1. Nb2PtPd3 (Pmm2): r2SCAN-L electronic DOS in a window of about ±0.2 eV centered on the Fermi energy 0.624 states/eV per atom
2. CsAlTe2 (C2/c): AM05 V/N 42.4 Å³ per atom